Within MACE-MPA-0 (machine-learned potential), Pd5Ni7 [No. 65] is found to have an average volume per atom of 13.0 A^3/atom.

ZrSeTe [No. 11] (at 2 GPa) was studied in rev-vdW-DF2, where its average volume per atom equals 26.3 A^3/atom.

BaIr [No. 63] was studied in DFT-r2SCAN, where its average volume per atom equals 31.0 A^3/atom.

Within DFT-r2SCAN, MgCdTe2 [No. 38] (+3% uniaxial strain along [010]) is found to have an average volume per atom of 35.4 A^3/atom.